Calculated properties

According to r2SCAN meta-GGA, Mg2AgInSe4 (I-42m) (biaxially strained by -1.5% in the (100) plane) has a computed energy gap of 1.7 eV.
At the HSE06+D3(BJ) level, TaNb3S8 (R3m) shows a computed energy gap of 0.0 eV.
At the vdW-DF-C09 level, TiRhCu (C2/c) shows a computed energy gap of 0.0 eV.
According to MS2, Ga2BP3 (P3m1) (ε_biax = -2.25% in the (0001) plane, all other strains zero) has a computed energy gap of 1.0 eV.